When AlGa$_{2}$Sb$_{3}$ (Imm2) is calculated with HSE06@PBE, the calculated energy gap is 0.79 eV.
We ran HSE06@PBE on pentafluorophosphorane (P6$_{3}$/mmc) (in the unit cell of AsF$_{5}$) and found that its calculated energy gap is 9.98 eV.
When C$_{3}$GeSi$_{2}$ (P6$_{3}$mc) (in the unit cell of SnSi$_{2}$C$_{3}$) is calculated with DFT (PBEsol), the calculated energy gap is 1.66 eV.
When Ag$_{6}$AuPd (P4/mmm) is calculated with DFT (r2SCAN), the calculated energy gap is 0.00 eV.